Simulation summary

We ran DFT (PBE) on RbNiFeAs2 in I-4m2 and found that its lattice parameter along the a axis is 3.817 angstrom, its lattice parameter c is 14.48 angstrom, its D_calc is 5.507 g/cm^3, its ⟨dNN⟩ is 2.574 angstrom and its minimum interatomic distance is 2.335 angstrom.
When Sb substituting for Ge (site 2 of 2) in HfZrGe2O8 in I-4 (1 in 4) is calculated with DFT (PBEsol), the lattice parameter along the a axis is 4.945 angstrom, the lattice parameter c is 10.50 angstrom, the average distance from the impurity site to the 4 nearest atoms is 2.008 angstrom and the ΔV_atom/V_atom is 3.835 %.
We ran DFT (PBE) on Ga_Sn in Sn2GeSiO8 in Cmmm (substitution level 1/4) and found that its lattice parameter along the a axis is 6.392 angstrom, its b lattice parameter is 6.562 angstrom, its lattice parameter c is 5.992 angstrom, its average distance from the impurity site to the 6 nearest atoms is 2.008 angstrom and its ΔV_atom/V_atom is -1.878 %.
We ran DFT (PBEsol) on P_Ge (site 6 of 6) in SnSi2Ge3 in Cm (4.17% P doping) and found that its lattice parameter along the a axis is 17.65 angstrom, its b lattice parameter is 4.045 angstrom, its lattice parameter c is 8.100 angstrom, its average distance from the impurity site to the 4 nearest atoms is 2.446 angstrom and its ΔV_atom/V_atom is -0.176 %.
When Sb_Sn in alpha-SnO (25% Sb-doped, under +0.5% (001) epitaxial strain) is calculated with PBE+D3(BJ), the lattice parameter along the a axis is 3.857 angstrom, the lattice parameter c is 4.530 angstrom, the average distance from the impurity site to the 4 nearest atoms is 2.206 angstrom and the ΔV_atom/V_atom is -4.040 %.
We ran DFT (PBEsol) on Bi_Si in zinc blende Si0.5Ge0.5 (substitution level 1/27) and found that its lattice parameter along the a axis is 5.567 angstrom, its average distance from the impurity site to the 4 nearest atoms is 2.677 angstrom and its ΔV_atom/V_atom is 1.469 %.
When Ta_Cr in Rb3Cr2Cl9 in P63/mmc (substitution level 1/4) is calculated with r2SCAN meta-GGA, the lattice parameter along the a axis is 7.059 angstrom, the lattice parameter c is 17.97 angstrom, the average distance from the impurity site to the 6 nearest atoms is 2.441 angstrom and the ΔV_atom/V_atom is 2.050 %.
As measured, NiS (P63/mmc) has a = 9.616 Å (hexagonal). We ran DFT (PBEsol) on α-NiS in P63/mmc and found that its lattice parameter along the a axis is 3.407 angstrom and its lattice parameter c is 5.076 angstrom.